DFT results

| Compound | Space group | Case | Method | Result |
|---|---|---|---|---|
| PdO2 | Pnnm, no. 58 | temperature: 600, bands: hse06, doping: 21 | Boltzmann transport at a constant relaxation time (r2SCAN's bands fitted to HSE06's, with spin-orbit coupling) | S (n-type, 10²¹ cm⁻³, 600 K, constant τ) -175 μV K⁻¹; electron conductivity effective mass at n = 10²¹ cm⁻³ and 600 K 1.22 m0; N_v*K* (n-type, n = 10²¹ cm⁻³, T = 600 K) 5.6; power factor S²σ at optimal electron doping at 600 K for a relaxation time of 10 fs 70.3 μW/(cm K²); doping-optimised n-type power factor along the most favourable axis at 600 K for a 10 fs scattering time 80.2 μW/(cm K²); n-type power factor anisotropy at 600 K (best-axis peak over worst-axis value at the same doping) 1.4 |
| Cs3RbAuCl3 | Pm-3m, no. 221 | temperature: 600, bands: hse06, doping: 21 | Boltzmann transport at a constant relaxation time (r2SCAN's bands fitted to HSE06's, without spin-orbit coupling) | S (n-type, 10²¹ cm⁻³, 600 K, constant τ) -142 μV K⁻¹; electron conductivity effective mass at n = 10²¹ cm⁻³ and 600 K 0.78 m0; N_v*K* (n-type, n = 10²¹ cm⁻³, T = 600 K) 6.9; power factor S²σ at optimal electron doping at 600 K for a relaxation time of 10 fs 73.2 μW/(cm K²); doping-optimised n-type power factor along the most favourable axis at 600 K for a 10 fs scattering time 73.2 μW/(cm K²); n-type power factor anisotropy at 600 K (best-axis peak over worst-axis value at the same doping) 1.0 |
| NiPt3P8 | R-3, no. 148 | temperature: 600, bands: hse06, doping: 21 | Boltzmann transport at a constant relaxation time (r2SCAN's bands fitted to HSE06's, with spin-orbit coupling) | S (n-type, 10²¹ cm⁻³, 600 K, constant τ) -78 μV K⁻¹; electron conductivity effective mass at n = 10²¹ cm⁻³ and 600 K 0.65 m0; N_v*K* (n-type, n = 10²¹ cm⁻³, T = 600 K) 3.0; power factor S²σ at optimal electron doping at 600 K for a relaxation time of 10 fs 12.6 μW/(cm K²); doping-optimised n-type power factor along the most favourable axis at 600 K for a 10 fs scattering time 18.0 μW/(cm K²); n-type power factor anisotropy at 600 K (best-axis peak over worst-axis value at the same doping) 1.8 |
| Cu16O7 | I-43m | temperature: 600, bands: hse06, doping: 21 | Boltzmann transport at a constant relaxation time (r2SCAN's bands fitted to HSE06's, with spin-orbit coupling) | S (n-type, 10²¹ cm⁻³, 600 K, constant τ) -124 μV K⁻¹; electron conductivity effective mass at n = 10²¹ cm⁻³ and 600 K 1.44 m0; N_v*K* (n-type, n = 10²¹ cm⁻³, T = 600 K) 2.1; power factor S²σ at optimal electron doping at 600 K for a relaxation time of 10 fs 35.8 μW/(cm K²); doping-optimised n-type power factor along the most favourable axis at 600 K for a 10 fs scattering time 35.8 μW/(cm K²); n-type power factor anisotropy at 600 K (best-axis peak over worst-axis value at the same doping) 1.0 |
| O3-NaRhO2 | - | temperature: 600, bands: hse06, doping: 21 | Boltzmann transport at a constant relaxation time (r2SCAN's bands fitted to HSE06's, with spin-orbit coupling) | S (n-type, 10²¹ cm⁻³, 600 K, constant τ) -154 μV K⁻¹; electron conductivity effective mass at n = 10²¹ cm⁻³ and 600 K 1.06 m0; N_v*K* (n-type, n = 10²¹ cm⁻³, T = 600 K) 5.1; power factor S²σ at optimal electron doping at 600 K for a relaxation time of 10 fs 62.5 μW/(cm K²); doping-optimised n-type power factor along the most favourable axis at 600 K for a 10 fs scattering time 71.0 μW/(cm K²); n-type power factor anisotropy at 600 K (best-axis peak over worst-axis value at the same doping) 1.6 |
| CsCu3O2 | P-3m1, no. 164 | temperature: 600, bands: hse06, doping: 21 | Boltzmann transport at a constant relaxation time (r2SCAN's bands fitted to HSE06's, with spin-orbit coupling) | S (n-type, 10²¹ cm⁻³, 600 K, constant τ) -111 μV K⁻¹; electron conductivity effective mass at n = 10²¹ cm⁻³ and 600 K 0.78 m0; N_v*K* (n-type, n = 10²¹ cm⁻³, T = 600 K) 4.2; power factor S²σ at optimal electron doping at 600 K for a relaxation time of 10 fs 45.5 μW/(cm K²); doping-optimised n-type power factor along the most favourable axis at 600 K for a 10 fs scattering time 50.9 μW/(cm K²); n-type power factor anisotropy at 600 K (best-axis peak over worst-axis value at the same doping) 1.5 |
| ZnNiO3 | R-3 | temperature: 600, bands: hse06, doping: 21 | Boltzmann transport at a constant relaxation time (r2SCAN's bands fitted to HSE06's, with spin-orbit coupling) | S (n-type, 10²¹ cm⁻³, 600 K, constant τ) -212 μV K⁻¹; electron conductivity effective mass at n = 10²¹ cm⁻³ and 600 K 3.21 m0; N_v*K* (n-type, n = 10²¹ cm⁻³, T = 600 K) 2.1; power factor S²σ at optimal electron doping at 600 K for a relaxation time of 10 fs 39.6 μW/(cm K²); doping-optimised n-type power factor along the most favourable axis at 600 K for a 10 fs scattering time 43.7 μW/(cm K²); n-type power factor anisotropy at 600 K (best-axis peak over worst-axis value at the same doping) 1.2 |
| AuOCl | R-3, no. 148 | temperature: 600, bands: hse06, doping: 21 | Boltzmann transport at a constant relaxation time (r2SCAN's bands fitted to HSE06's, with spin-orbit coupling) | S (n-type, 10²¹ cm⁻³, 600 K, constant τ) -80 μV K⁻¹; electron conductivity effective mass at n = 10²¹ cm⁻³ and 600 K 1.85 m0; N_v*K* (n-type, n = 10²¹ cm⁻³, T = 600 K) 0.7; power factor S²σ at optimal electron doping at 600 K for a relaxation time of 10 fs 16.0 μW/(cm K²); doping-optimised n-type power factor along the most favourable axis at 600 K for a 10 fs scattering time 24.0 μW/(cm K²); n-type power factor anisotropy at 600 K (best-axis peak over worst-axis value at the same doping) 2.0 |
| As2S3 | P63 | temperature: 600, bands: hse06, doping: 21 | Boltzmann transport at a constant relaxation time (r2SCAN's bands fitted to HSE06's, with spin-orbit coupling) | S (n-type, 10²¹ cm⁻³, 600 K, constant τ) -167 μV K⁻¹; electron conductivity effective mass at n = 10²¹ cm⁻³ and 600 K 1.13 m0; N_v*K* (n-type, n = 10²¹ cm⁻³, T = 600 K) 5.6; power factor S²σ at optimal electron doping at 600 K for a relaxation time of 10 fs 69.0 μW/(cm K²); doping-optimised n-type power factor along the most favourable axis at 600 K for a 10 fs scattering time 102.1 μW/(cm K²); n-type power factor anisotropy at 600 K (best-axis peak over worst-axis value at the same doping) 1.9 |
| ScTi2Co2Sb3 | Pmn21 | temperature: 600, bands: hse06, doping: 21 | Boltzmann transport at a constant relaxation time (r2SCAN's bands fitted to HSE06's, with spin-orbit coupling) | S (n-type, 10²¹ cm⁻³, 600 K, constant τ) -112 μV K⁻¹; electron conductivity effective mass at n = 10²¹ cm⁻³ and 600 K 1.14 m0; N_v*K* (n-type, n = 10²¹ cm⁻³, T = 600 K) 2.4; power factor S²σ at optimal electron doping at 600 K for a relaxation time of 10 fs 35.2 μW/(cm K²); doping-optimised n-type power factor along the most favourable axis at 600 K for a 10 fs scattering time 65.8 μW/(cm K²); n-type power factor anisotropy at 600 K (best-axis peak over worst-axis value at the same doping) 22.2 |
| CsTlBr3 | Fm-3m, no. 225 | - | Boltzmann transport at a constant relaxation time (r2SCAN's bands fitted to HSE06's, with spin-orbit coupling) | S (n-type, 10²¹ cm⁻³, 600 K, constant τ) -37 μV K⁻¹; hole transport effective mass at 600 K and a carrier density of 10²¹ cm⁻³ 0.50 m0; Seebeck coefficient at 600 K and a hole concentration of 10²¹ cm⁻³ in the constant relaxation time approximation 54 μV K⁻¹; n-type power factor anisotropy at 600 K (best-axis peak over worst-axis value at the same doping) 1.0; best-to-worst-axis S²σ ratio at 600 K, at the hole concentration that maximizes the best-axis S²σ 1.0; N_v*K* (n-type, n = 10²¹ cm⁻³, T = 600 K) 2.0 |
| Li3Hf3Ta2Co5Ge5 | R3m, no. 160 | temperature: 600, bands: hse06, doping: 21 | Boltzmann transport at a constant relaxation time (r2SCAN's bands fitted to HSE06's, with spin-orbit coupling) | S (n-type, 10²¹ cm⁻³, 600 K, constant τ) -175 μV K⁻¹; electron conductivity effective mass at n = 10²¹ cm⁻³ and 600 K 2.61 m0; N_v*K* (n-type, n = 10²¹ cm⁻³, T = 600 K) 1.8; power factor S²σ at optimal electron doping at 600 K for a relaxation time of 10 fs 32.8 μW/(cm K²); doping-optimised n-type power factor along the most favourable axis at 600 K for a 10 fs scattering time 46.9 μW/(cm K²); n-type power factor anisotropy at 600 K (best-axis peak over worst-axis value at the same doping) 9.9 |